Task: estimate the HSE06 (partly with r2SCAN force constants) + T-matrix and Boltzmann transport result for P on N's site in wurtzite GaN (P63mc) (neutral, 1e20 defects/cm³, averaged over directions) (remark: the same calculation in r2SCAN missed its lab check).
Answer: lattice thermal conductivity at 200 K 257 W/(m K), lattice thermal conductivity at 400 K 122 W/(m K) and lattice thermal conductivity at 600 K 82.1 W/(m K)